Calculated properties

Calculations on TiNiSi4 in R-3m (+0.5% uniaxial strain along [11-20]) with LDA yield an average volume per atom of 14.2 Å3/atom.